Zr₃Au (No. 123) by PBEsol => K_0 120 GPa